Q: What does PBE give for Hf2O8SiSn [I-4m2]?
A: The hole effective mass (harmonic mean over directions) is 3.572 m_0, the G_Hill is 61.33 GPa, the E_Hill is 166.6 GPa, the C11 is 272.7 GPa and the C12 is 147.8 GPa.

Q: What does LDA give for hexagonal BN (remark: doubtful)?
A: The hole effective mass (harmonic mean over directions) is 0.959 m_0.

Task: estimate the r2SCAN+D3(BJ) result for Ga2In3P5 [R3m] (-4.5% biaxial strain in the (0001) plane).
Answer: hole effective mass (harmonic mean over directions) 0.240 m_0

Q: What does SCAN give for LuO3Y [P3m1] (-3% biaxial strain in the (0001) plane, other dimensions held)?
A: The hole effective mass (harmonic mean over directions) is 0.950 m_0.

Q: What does PBE+D3(BJ) give for HfS4Zr [P2/m]?
A: The hole effective mass (harmonic mean over directions) is 0.636 m_0.

Task: estimate the PBEsol result for NbO5Ta [P2/m] (+0.75% shear strain between [001] and [010]).
Answer: hole effective mass (harmonic mean over directions) 1.738 m_0, strain energy -0.657 meV atom⁻¹ and shearing stress (τ) 0.102 GPa

Task: estimate the r2SCAN result for O6SnSr2Zr [I4/m] (+1.5% biaxial strain in the (001) plane) (remark: doubtful).
Answer: hole effective mass (harmonic mean over directions) 2.117 m_0

Task: estimate the PBE result for AlF6LiSr [P-31c] (remark: doubtful).
Answer: hole effective mass (harmonic mean over directions) 7.227 m_0